DFT results

crystal & space group & system & functional & remark & substitution energy [eV] \\
\hline
TaHf$_{2}$TiSe$_{8}$ & P2/m & substitutional tellurium impurity at the selenium site (TeSe) (site 2 of 4), 1 out of 16 & optB88-vdW & doubtful: it includes the strain energy of another functional's geometry & 0.69 \\
stannite ZnCu$_{2}$GeTe$_{4}$ & - & substitutional tantalum impurity at the copper site (TaCu), 1 out of 8 & r2SCAN & - & 2.09 \\
β′-molybdenum(VI) oxide & - & substitutional rhenium impurity at the molybdenum site (ReMo) (site 2 of 2), 1 out of 8 & HSE06 & doubtful: the cell isn't fully relaxed & 1.67 \\
ZnCd$_{5}$Se$_{5}$Te & P1 & substitutional arsenic impurity at the selenium site (AsSe) (site 2 of 5), 1 out of 10 & PET-MAD-S 1.6 (machine-learned potential) & - & 1.85 \\
ordered W$_{0.5}$Mo$_{0.5}$Te$_{2}$ & - & substitutional chromium impurity at the tungsten site (CrW) in a sheet, 1 out of 6 & HSE06 & doubtful: it includes the strain energy of another functional's geometry & 1.39 \\
AlCr$_{8}$Ta$_{2}$Hf & P3m1 & substitutional niobium impurity at the tantalum site (NbTa) (next to 12 Cr, 3 Hf and 1 Ta), 1 out of 6 & r2SCAN & - & 0.24 \\
MnBa$_{2}$O$_{4}$ & I4/mmm & substitutional lead impurity at the barium site (PbBa), 1 out of 10 & HSE06 & not the ground state & 3.88 \\
Ba3Hf2InO9 & P-3m1 & Sr substituting for Ba (site 1 of 2), 1 in 6 & rev-vdW-DF2 & doubtful: it includes the strain energy of another functional's geometry & 0.23 \\